DFT results

clean Co(0001), surface Co atom (bonded to 9 Co, and to C and Mo of the adsorbate; level with the adsorbate-free surface's top heavy atom) beside intact adsorbed Mo(CO)6, coverage 1.19 per nm²; r²SCAN+rVV10 (remark: at best metastable, as a reacted form is lower); minimum bond distance r_min(Co–Co) 2.38 Å; maximum Co–Co bond length 2.60 Å; bond length between surface Co and adsorbate C 1.90 Å; bond length between surface Co and adsorbate Mo 2.62 Å
LaCoAl₄ (space group Pmma), r2SCAN structure, axes b < c < a; DFT-r2SCAN; ballistic conductance per unit area across the (111) plane 0.117 ×10¹⁵ S/m²
gas-phase reaction Sn(OEt)2 → SnH(OEt) + MeCHO; PBE0-D3(BJ); magnitude of the imaginary frequency at the transition state 296 1/cm; d(C-H) of the breaking bond in the transition state 1.952 Å; d(Sn-O) of the breaking bond in the transition state 2.295 Å; forming Sn-H bond length in the transition state 1.840 Å
α-cristobalite SiO₂(101) with 4.9 single Si-OH groups per nm², reaction O-H* + Hf(NEtMe)4 → O-Hf(NEtMe)3* + HNEtMe (first ligand exchange), 1.63 nm² cell; HSE06-D3(BJ)//r²SCAN+rVV10 (remark: r2SCAN+rVV10 missed its lab check on barriers; a barrierless path may exist; a lower path may exist; other bonds change too); reverse reaction barrier relative to the adsorbed product state 1.70 eV; overall energy barrier including desorption (largest rise from any state to a later one) 0.30 eV
bare TiN(100), benzaldehyde adsorbed, 1.16 nm² cell; r²SCAN+rVV10; minimum interatomic distance between O of the adsorbed molecule and Ti of the substrate surface 1.95 Å; minimum interatomic distance between C of the adsorbed molecule and Ti of the substrate surface 2.53 Å; max. Δd/d_0 of the molecule's O-C bonds on adsorption 11 %; net Bader charge of the adsorbed molecule -1.15 e
a free-standing (001) film of 8 cation layers cut from monoclinic (P21/c) ZrO2, with 2 × (O replaced by 2 F) on each face per 27 Å² cell; HSE06 on r²SCAN+rVV10 geometries (remark: not checked against measurements); specific surface energy (mean of both faces, relative to the crystal and free HF and H2O at 0 K) -1.0 J/m²; formation energy relative to bulk monoclinic P21/c and gas-phase HF and H₂O at 0 K -204.3 meV per cation; total-energy change per oxygen atom of the bare film replaced by 2 F, with uptake of HF and release of H₂O (exothermic if negative) -2.057 eV; unsigned vacuum potential jump ΔV_vac between opposite faces 0.00 eV; ionisation energy change ΔIE from the bare film (bulk band-edge reference, two-face average) 1.86 eV
uncoated Cu₂O(111) substrate, ordered monolayer of the thiol C2H6S (R-SH → RS* + H*, R = ethyl, H* on a surface anion), 4.84 molecules per nm², 3 per cell; BEEF-vdW on rev-vdW-DF2 geometries (remark: this kind of calculation missed its lab check; such changes were mostly too negative; a non-stoichiometric surface may be more stable; the molecules pull a cation off the surface, and may etch it); change in work function after coating, taken as the vacuum-level step with band bending neglected -1.39 eV
Hf(NEt2)4 adsorbed on β-Si3N4(0001) with 6.0 F and 6.0 NH per nm², coverage 0.67 per nm², intact; r²SCAN+rVV10 (remark: not checked against measurements); adsorption energy (negative if bound) -0.88 eV
indium zinc oxide (amorphous, 1 In per 1 Zn), hydroxyl's O at interstitial H (charge -1; with two electrons trapped on metals); LAK ΔSCF on r²SCAN geometries (remark: a learned potential made the glass; without the cell's charged background, about 0.2 eV higher per unit of positive charge; most sites may ionize in a larger cell; some sites aren't minima in HSE06; most sites include a lasting rearrangement of the glass; most sites are probably less stable than at charge +1); O 1s XPS binding-energy shift from the element's mean in the defect-free film (16-site average) 1.18 eV; O 1s BE shift vs. the defect-free film's O mean (lowest of 16 sites) 0.19 eV; XPS binding-energy shift of O 1s from the oxygen average in the defect-free film (highest value among 16 sites) 1.93 eV; mean O 1s binding-energy shift of the 6 sites coordinated by 2 In and 1 Zn, referenced to the mean for O in the defect-free film 1.12 eV; mean O 1s binding energy of the 5 sites bound to 3 In minus that of all O atoms in the defect-free film 1.52 eV
first transition state in the aqueous cleavage of the Si-N bond of Si(OH)3-NH2 (a cluster model of silicon nitride) by HF2⁻ with NH4⁺, 3 further explicit waters, etchant at 1 mol/L, its parts already together, associative path; at this point: Si-F forms; B3LYP-D4/C-PCM; Si–N distance to the leaving group 1.859 Å; abs(ν_imag) 164 1/cm; forming Si–F bond distance 2.375 Å; attack angle relative to the bond to the leaving group 171 degrees
IrAl (space group Pm3̄m), silicon on an aluminum site at an antiphase domain boundary lying on (110), with a shift of 1/2[1-11], after sliding sideways from the ideal structure; DFT-r2SCAN (remark: not checked against measurements; the reference site may not be converged); segregation energy at the site closest to the fault plane (negative = bound) -0.994 eV
otherwise clean 2×1-reconstructed Si(001) with one Sn atom at the closest like top site that shares no bond with the site, reaction H* + H* → H2(g) (recombinative desorption) at the two atoms of one dimer (Si-H and Si-H), 2.36 nm² cell; HSE06-D3(BJ)//r²SCAN+rVV10 (remark: r2SCAN+rVV10 missed its lab check on barriers); reaction barrier 2.41 eV; reverse reaction barrier relative to the adsorbed product state 0.53 eV